Calculated properties

Calculations on the etch step (*Si)2(*SiH)SiF + HF(g) → (*Si)(*SiH)SiF2 + *SiH (HF breaking the Si-Si back bond; biaxially strained by -2%) on Si(100)-(2×1), with one H on each dimer atom (1.14 nm² cell) with transition-state theory on RPBE//r2SCAN+rVV10 (remark: r2SCAN+rVV10 missed its lab check on barriers) yield a log10 of the rate of crossing the barrier in s⁻¹ (from the gas at 1 Torr, per free site, 25 °C) of -21.8, a log10 of the rate of crossing the barrier in s⁻¹ (from the gas at 1 Torr, per free site, 250 °C) of -11.1 and a log10 of the rate of crossing the barrier in s⁻¹ (from the gas at 1 Torr, per free site, 600 °C) of -5.3.